Computed values

According to r2SCAN, K2PNO6 (Pm) (remark: doubtful: it includes the strain energy of another functional's geometry) has an energy of formation of -1.63 eV per atom.